DFT results

Ti2PtNiSi2 (Pmn21), biaxially strained by +1.5% in the (010) plane
functional: SCAN
volume: 13.9 Å³/atom